Simulation summary

With DFT (PBEsol), we obtain for orthorhombic CdLi₂SiS₂Se₂ (No. 42) an onset of strong absorption (10 per μm) of 3.089 eV, a reflectance at 589 nm of 20.77 %, a refractive index at 589 nm of 2.675, an extinction coefficient at 589 nm of 0.011, a refractive index at 193 nm of 2.425 and an extinction coefficient at 193 nm of 1.444.